Within harmonic transition-state theory on rev-vdW-DF2, the reaction cyclo[CH(SiI2)CHCHCHCH]* → cyclo[CH(SiI)CHCHCHCH]* + I* on Si-terminated ZrSi2(021) (axes c < a < b) (remark: this method missed its lab check on barriers; the saddle is mainly another motion than the bond's breaking) is found to have a decadic logarithm of the forward rate coefficient in s⁻¹ at 200 °C of 11.1, a decadic logarithm of the forward rate coefficient in s⁻¹ at 300 °C of 11.4, a decadic logarithm of the forward rate coefficient in s⁻¹ at 400 °C of 11.6 and a log10 of the reverse rate coefficient in s⁻¹ per surface site at 300 °C, for unit coverages of the reacting species of 3.0.
The reaction CH3* + H* → CH4(g) (recombinative desorption) at two top atoms that face each other across a trough (Si-CH3 and Ge-H) on otherwise saturated H/Si(110) surface (1.25 nm² supercell) was studied in HSE06-D3(BJ)//r2SCAN+rVV10 with a CCSD(T) cluster correction (remark: r2SCAN+rVV10 missed its lab check on barriers), where its activation energy measured from the first image of the path equals 2.98 eV.
a single Rh adatom at an A step (with a square microfacet) of Zn(0001) was studied in DFT-PBEsol (remark: the same calculation in r2SCAN+rVV10 missed its lab check on barriers; a lower site may have been missed; the adatom is metastable, as it's lower once it enters or rearranges the surface; the adatom is partly embedded, or the surface buckles under it), where its activation energy for adatom hopping along the foot of the step equals 0.020 eV.
the acid dissociation [Hf(C₂O₄)(H₂O)₆]²⁺ ⇌ [Hf(C₂O₄)(OH)(H₂O)₄]⁺ + H₂O + H⁺ in water (ligand, in any protonation state: oxalate) was studied in r2SCAN-D4/SMD//B3LYP-D4 with no outer waters and a literature proton hydration energy (remark: the same calculation in ωB97M-V/SMD missed its lab check; the method's mean absolute error on like measurements is 4.0 log units), where its acid dissociation constant (pKa) at 25 °C equals -3.9.